{"compound": "orthorhombic NaFe4In2SbO12", "space_group": "Pmma, no. 51", "system": "neutral vacancy on the O sublattice (VO)", "method": "r2SCAN+U", "energy to create a vacancy of the most electronegative constituent [eV]": 3.30, "change in total supercell magnetisation on introducing a vacancy [μB]": 0.00}